monoclinic HfO2 (P21/c), N on O's site next to Y on Hf's site, charge +3, spin 1/2, on the O site with 3 Hf at a mean 2.08 Å, about C1 symmetry, nucleus: Hf with 7 O at 2.03 to 2.49 Å, 3.41 Å from the atom with the most spin by PBEsol on HSE06 geometries (remark: the isotropic part lacks core polarization) → isotropic ¹⁷⁷Hf hyperfine coupling a 10.1 MHz, axial ¹⁷⁷Hf hyperfine coupling b (A∥ = a + 2b) 1.43 MHz
HfZrO4 (Pc, no. 7), complex of a La dopant on a Zr site and a La dopant on a Zr site, polar orthorhombic phase, Hf and Zr in alternate (001) planes, charge -1, spin 1/2, about C1 symmetry, nucleus: Hf with 7 O at 1.98 to 2.30 Å, 3.97 Å from the atom with the most spin by r2SCAN on HSE06 geometries (remark: this charge is never the stable one; the isotropic part lacks core polarization) → isotropic ¹⁷⁷Hf hyperfine coupling a 12.1 MHz, axial ¹⁷⁷Hf hyperfine coupling b (A∥ = a + 2b) 4.95 MHz